DFT results

Formula  Symmetry  Functional  Remark  Effective mass of electrons [mₑ]
Li3PSe4  P-43m  GGA-PBEsol  -  0.74
NaLi2AgI4  I-42m  optB88-vdW  -  0.33
Bi2AlO4F  C2/m  TASK  -  0.79
Hf2ZrS6  Cm  GGA-PBEsol  -  0.53
MgZn2Se3  P63mc  OFR2  -  0.14
PbZnSSe  P63mc  rVV10  -  0.29
SrGaBS4  P4/nbm  r2SCAN meta-GGA  doubtful  0.49
Be3CdZn2Te6  P3m1  GGA-PBEsol  -  0.33
Rb3KBr4F4  Amm2  r2SCAN meta-GGA  -  1.26
Cd2TiSe2S2  Fmm2  LAK  -  0.74
BeHgCd2S4  R3m  DFT-LDA  -  0.11
Sr3CaN2Br2  R-3m  GGA-PBEsol  -  0.44
Cs2KRbTe2  P-4m2  r2SCAN+rVV10  -  0.32
Pb4S3Se  C2/m  r2SCAN meta-GGA  doubtful  0.17
RbIrF6  R-3m  HSE06 hybrid DFT  doubtful  7.15
MgCdZn2Te4  Amm2  DFT-LDA  -  0.09
Li2ReBr4Cl2  P-1  r2SCAN+rVV10  not the ground state; doubtful  2.00
Al4PAs2Sb  Pmm2  GGA-PBEsol  -  0.27
Te2P2S  R-3m  BEEF-vdW  doubtful  0.11
MgCd4Te2Se3  P1  AM05  -  0.09
Cu2CdTiS2Se2  Fmm2  r2SCAN meta-GGA  -  0.86
Al5As4Sb  Imm2  v2-sregTM  -  0.33
TiSiO4  P2/c  TASK  doubtful  1.93
wolframite-type GaTaO4  -  r2SCAN meta-GGA  -  0.92